Simulation summary

We ran HSE06 hybrid DFT on AcSbOSe2 [P4/nmm] and found that its calculated least direct gap is 0.25 eV, its calculated band gap with spin-orbit coupling is 0.12 eV and its calculated least direct gap with spin-orbit coupling is 0.12 eV. We ran HSE06 hybrid DFT on BaAg3Na4F12 [Im-3] and found that its calculated least direct gap is 3.97 eV. We ran r2SCAN+rVV10 on GaIn3Tl2I6 [C2/m] and found that its calculated least direct gap is 1.58 eV and its calculated band gap with spin-orbit coupling is 1.43 eV. We ran GW (G0W0 from r2SCAN) on 1T-SnSe2 [P-3m1] and found that its calculated least direct gap is 1.96 eV, its quasiparticle weight at valence top is 0.75, its quasiparticle weight at conduction bottom is 0.78, its calculated band gap with spin-orbit coupling is 1.37 eV and its calculated least direct gap with spin-orbit coupling is 1.94 eV. When it is measured, the smallest direct gap is 1.97 eV (CdI2 type, single crystal, 77 K, allowed direct transitions, optical absorption edge) and the band gap is 1.0 eV (n-type). When SnMgTeO6 [P-31c] is calculated with HSE06 hybrid DFT, the calculated least direct gap is 4.20 eV, the calculated band gap with spin-orbit coupling is 4.11 eV and the calculated least direct gap with spin-orbit coupling is 4.20 eV. We ran HSE06 hybrid DFT on TaPaCaS6 [P-31c] and found that its calculated least direct gap is 2.38 eV, its calculated band gap with spin-orbit coupling is 2.25 eV and its calculated least direct gap with spin-orbit coupling is 2.35 eV. When Pb2TbUS6 [R3] is calculated with r2SCAN+rVV10 (remark: 4f levels left out), the calculated least direct gap is 1.41 eV and the calculated band gap with spin-orbit coupling is 1.14 eV. When Sb4P6Se18 [P2_1/c] is calculated with HSE06 hybrid DFT, the calculated least direct gap is 2.09 eV, the calculated band gap with spin-orbit coupling is 2.02 eV and the calculated least direct gap with spin-orbit coupling is 2.04 eV. When Ge7F16 [Cc] is calculated with r2SCAN+rVV10, the calculated least direct gap is 4.97 eV. When 3C-SiC [F-43m] is calculated with GW (G0W0 from r2SCAN), the calculated least direct gap is 6.01 eV, the quasiparticle weight at valence top is 0.80 and the quasiparticle weight at conduction bottom is 0.83. Measurements on it find a smallest direct gap of 6.0 eV (3C, 298 K). When C6H10ClNO [C2/c] is calculated with r2SCAN+rVV10, the calculated least direct gap is 4.41 eV. We ran HSE06 hybrid DFT on NpBa2Rb3O6 [C2/m] and found that its calculated least direct gap is 3.02 eV. We ran HSE06 hybrid DFT on Ba2Ge5Si3O18 [P-6] and found that its calculated least direct gap is 5.53 eV and its calculated band gap with spin-orbit coupling is 5.34 eV. When Li2CrP2O7 [P21] is calculated with HSE06 hybrid DFT, the calculated least direct gap is 4.40 eV. We ran r2SCAN+U on Na3MnSiO7B [P2_1/m] and found that its calculated least direct gap is 2.46 eV. We ran r2SCAN meta-GGA on CoK2CsO2 [I4/mmm] and found that its calculated least direct gap is 1.29 eV. We ran r2SCAN meta-GGA on Hg3PO4Cl [P2_13] and found that its calculated least direct gap is 2.95 eV and its calculated band gap with spin-orbit coupling is 2.82 eV. We ran r2SCAN+rVV10 on AlRbBr6 [P1] and found that its calculated least direct gap is 2.54 eV. We ran HSE06 hybrid DFT on CdYKCl6 [P-31c] and found that its calculated least direct gap is 5.78 eV and its calculated band gap with spin-orbit coupling is 5.76 eV. When PuBe2RbCl8 [R-3] is calculated with HSE06 hybrid DFT, the calculated least direct gap is 3.63 eV. We ran HSE06 hybrid DFT on C12H9ClN4O3 [Cc] and found that its calculated least direct gap is 2.87 eV and its calculated band gap with spin-orbit coupling is 2.87 eV. We ran r2SCAN+rVV10 on C10H14ClN5O4 [P21/m] and found that its calculated least direct gap is 3.25 eV. We ran HSE06 hybrid DFT on (NH4)2CO3·H2O [Pnma] and found that its calculated least direct gap is 6.17 eV and its calculated band gap with spin-orbit coupling is 6.11 eV. When CaSr3Ba2Te6 [C2/m] is calculated with HSE06 hybrid DFT, the calculated least direct gap is 2.47 eV, the calculated band gap with spin-orbit coupling is 2.02 eV and the calculated least direct gap with spin-orbit coupling is 2.19 eV.